| compound | case | method | remark | adsorption energy for molecular (undissociated) adsorption, negative if favorable [eV] |
|---|---|---|---|---|
| OH-covered m-HfO2(-111) (terminal hydroxyls: 2.3 nm⁻², bridging hydroxyls: 2.3 nm⁻²) | MoO2Cl2 adsorbed on a full inhibitor layer of (dimethylamino)trimethylsilane (bound by SiMe3(NMe2) + H* → SiC3H9* + C2H7N; 3.1 per nm²), lateral cell area: 1.31 nm² | HSE06-D3(BJ)//r²SCAN+rVV10 | not checked against measurements | -0.52 |
| bare Ru(0001) surface | tetrakis(dimethylamido)hafnium adsorbed on a full inhibitor layer of CF3C2H4SH (bound by CF3C2H4SH → C3H4SF3* + ½ H2; 5.7 per nm²), lateral cell area: 1.57 nm² | rev-vdW-DF2//r²SCAN+rVV10 | not checked against measurements | -0.45 |